Computed values

CuGaMg<sub>2</sub>S<sub>4</sub> (I-42m, No. 121) was studied in r²SCAN, where its depth of the self-trapped hole's level equals 0.31 eV and its hole self-trapping energy equals 0.10 eV.
Within r²SCAN, Al<sub>4</sub>Ni<sub>2</sub>Sc<sub>3</sub> (Cmcm, No. 63) is found to have a bulk modulus of 114 GPa.
Within DD-RSH-CAM with spin-orbit coupling, Cd<sub>2</sub>HgO<sub>3</sub> (C2/m, No. 12) is found to have a calculated excess of the least direct gap over the band gap by DD-RSH-CAM of 0.14 eV.
magnesium selenate (Cmcm, No. 63) was studied in r²SCAN, where its density-of-states mass of the electrons equals 0.55 mₑ, its density-of-states mass of the holes equals 3.27 mₑ, its electrons' least distance to the next band, among the states near their edge equals 1.08 eV, its electron mass in the lightest direction equals 0.41 mₑ, its electron mass in the heaviest direction equals 0.68 mₑ and its distance from the electrons' edge to the other spin's equals 0.00 eV.
Fe<sub>5</sub>IrSi<sub>2</sub> (P-4m2, No. 115) was studied in r²SCAN (remark: 49% if the elements aren't told apart), where its share of the equilibrium shape on its main form of face equals 29 %.
the Cu<sub>2</sub>Ho<sub>2</sub>Zn(201) surface (P4/mbm, No. 127) was studied in r²SCAN, where its surface energy equals 1.13 J/m².
Within r2SCAN+rVV10, sulvanite-type copper tantalum sulfide is found to have a formation energy of -0.69 eV per atom.
the C<sub>2</sub>UZr(10-17) surface (R-3m, No. 166) was studied in LDA, where its surface energy equals 2.39 J/m².
Within r2SCAN+rVV10, V4Zn5 (I4/mmm) is found to have a bulk modulus of 118 GPa.
Within HSE, CaF<sub>6</sub>Mn<sub>2</sub> (P-31m, No. 162) is found to have a calculated band gap of 4.83 eV.
the D88 Si<sub>3</sub>Zr<sub>5</sub>(10-12) surface was studied in r²SCAN, where its work function equals 3.80 eV.
An As atom occupying a Ge lattice site in orthorhombic inverse perovskite Ca<sub>3</sub>GeO (Pnma, No. 62) was studied in a hydrogen-like model (on r2SCAN's band mass) (remark: a hydrogen-like estimate), where its defect's donor level, below the conduction-band bottom equals 0.00 eV and its defect's deepest level, from the nearer band edge equals 0.00 eV.